DFT results

1. lithium bismuthate (LiBiO3) [R-3], at the lattice parameters of LiNbO3: PBE lowest zone-center optical phonon frequency (negative if imaginary) 92.22 cm⁻¹, mean high-frequency relative permittivity 5.097, long-wavelength refractive index n∞ averaged over polarisation directions 2.258
2. NbTiN2 [P3m1]: MACE-MPA-0 (machine-learned potential) lowest zone-center optical phonon frequency (negative if imaginary) 136.1 cm⁻¹
3. ZnMgAsCl [P3m1]: PET-MAD-S 1.6 (machine-learned potential) lowest zone-center optical phonon frequency (negative if imaginary) -69.54 cm⁻¹
4. VNbO4 [I4_1md]: PET-OMat-S (machine-learned potential) lowest zone-center optical phonon frequency (negative if imaginary) 68.51 cm⁻¹
5. Ga3InSb4 [R3m], at p = 8 GPa: r2SCAN lowest zone-center optical phonon frequency (negative if imaginary) 21.50 cm⁻¹
6. zirconium(IV) silicate (ZrSiO4) [F-43m]: PBEsol lowest zone-center optical phonon frequency (negative if imaginary) 49.30 cm⁻¹
7. wurtzite mercury(II) telluride [P6_3mc], (11-20)-plane biaxial strain: -0.75%: Stillinger-Weber (force field) lowest zone-center optical phonon frequency (negative if imaginary) 37.56 cm⁻¹
8. InSbS2 [P-6m2]: PET-MAD-S 1.6 (machine-learned potential) lowest zone-center optical phonon frequency (negative if imaginary) -49.82 cm⁻¹
9. ZnHgS2 [P3m1]: PET-OMat-S+D3(BJ) (machine-learned potential) lowest zone-center optical phonon frequency (negative if imaginary) 39.98 cm⁻¹
10. MoSTe, sheet, +1.5% biaxial strain in its plane: PET-MAD-S 1.6 (machine-learned potential) lowest zone-center optical phonon frequency (negative if imaginary) 154.8 cm⁻¹
11. stannite HgCu2SiTe4 [I-42m]: PBEsol lowest zone-center optical phonon frequency (negative if imaginary) 34.91 cm⁻¹
12. silicon(IV) oxide (SiO2) [P3_121], (0001)-plane biaxial strain: +1.2%: PBEsol lowest zone-center optical phonon frequency (negative if imaginary) 113.3 cm⁻¹, mean high-frequency relative permittivity 2.466, long-wavelength refractive index n∞ averaged over polarisation directions 1.570, ne − no 0.006; vs experiment: unstrained SiO2 (quartz, P3121): refractive index = 1.55 (visible range), size of the birefringence = 0.009 (amethyst quartz); unstrained SiO2 (α-quartz, P3121): electronic permittivity = 2.4